ordered Ni3Sn0.75Ge0.25 (P4/mmm) by DFT (r2SCAN) → DOS at EF with SOC 0.45 per eV per atom
ZrFeP (P4/nmm) by DFT (r2SCAN) → largest spin magnetic moment in an atom-centered sphere 2.59 Bohr magnetons
P2S6Ti (R3) by r2SCAN+rVV10 → formation energy from the elements -0.68 eV/atom
F6PdRh (R-3) by DFT (r2SCAN) → occupation n_4d per Pd atom 8.0, centroid of the occupied Pd 4d PDOS (E_VBM = 0) -3.01 eV, occupation n_4d per Rh atom 6.9, centroid of the occupied Rh 4d PDOS (E_VBM = 0) -2.57 eV, occupation n_2p per F atom 5.5, centroid of the occupied F 2p PDOS (E_VBM = 0) -4.68 eV
GdO8TlW2 (C2/c) by DFT (r2SCAN) → net spin moment 0.00 μB/atom
Br12CuNi5 (C2/m) by r2SCAN+U+rVV10 → average Cu Bader charge 0.84 e, average Ni Bader charge 1.01 e, average Br Bader charge -0.49 e
FeRh6Ru (P4/mmm) by DFT (r2SCAN) → second-order elastic constant C11 425 GPa, second-order elastic constant C12 196 GPa, second-order elastic constant C13 188 GPa, second-order elastic constant C33 415 GPa, second-order elastic constant C44 188 GPa, second-order elastic constant C66 193 GPa
Ca6RuO8 (Fm-3m) by DFT (r2SCAN) → formation energy from the elements -2.83 eV/atom
Au5Cr (C2/m) by DFT (r2SCAN) → average Cr Bader charge 1.02 e, average Au Bader charge -0.20 e
Gd3MoO7 (Pnma) by r2SCAN+U → formation energy from the elements -3.31 eV/atom
Ir4MgZn2Zr (P4/mmm) by DFT (r2SCAN) → Re(ε) at 633 nm 7.4, ε″(633 nm) 18
Mn2Fe (I4/mmm) by DFT (r2SCAN) → ωp 3.43 eV, rms band velocity at the Fermi level 2.47 ×10⁵ m/s, ρ0λ product 11.9 ×10⁻¹⁶ Ω m², minimum plasma frequency 3.32 eV, ħω_p (max) 3.65 eV, ρλ product along the best axis 9.69 ×10⁻¹⁶ Ω m²
C20H12ClFO2S (P-1) by r2SCAN + SOC → valence-band spin splitting Δv 0.00 meV, k-linear spin-splitting coefficient of the valence band 0.00 eV Å, conduction-band spin splitting Δc 0.00 meV, spin-splitting coefficient αCB 0.00 eV Å
FeGa3Sr2 (P63/mmc) by DFT (r2SCAN) → worst-axis resistivity scaling figure of merit ρ0 × λ 61.5 ×10⁻¹⁶ Ω m²
Al3Mn2V (P4mm) by DFT (r2SCAN) → electric field gradient Vzz at V 0.90 ×10²¹ V/m², electric field gradient asymmetry η at the vanadium nucleus 0.00, absolute value of the nuclear quadrupole coupling constant of vanadium 1.13 MHz, highest zero-field quadrupole resonance frequency of the V nuclei 0.241 MHz
Ag4Sc (I4/mmm) by DFT (r2SCAN) → unscreened free-electron (Drude) plasma energy 4.79 eV, minimum unscreened plasma energy over polarizations 4.62 eV, energy of the lowest plasmon mode 9.25 eV, plasmonic figure of merit −ε′/ε″ at 633 nm 0.26, solar absorptivity of the opaque material 40 %, visible light transmittance of a 10 nm film 29 %